Computed values

[r²SCAN+rVV10] AlN(0001) with every outermost Al atom capped, 75% by NH2 and 25% by NH3, reaction N-H* + MoCp2H2 → N-MoH2(C5H5)* + CpH (MoCp2H2 = bis(cyclopentadienyl)dihydridomolybdenum), slab cell with a surface area of 1.00 nm² (remark: other bonds change too; the polar slab has an unscreened field): product-state length of the newly formed Mo–N bond = 2.28 Å
[r²SCAN+rVV10] amorphous Si3N4 with 4.3 NH2 and 4.3 NH per nm², reaction N-H* + MoF6 → N-MoF5* + HF, 1.16 nm² cell (remark: its edge-sharing tetrahedra may be unusually reactive; one patch of a glass that a learned potential made; the slab has a lower form): product-state length of the newly formed Mo–N bond = 1.89 Å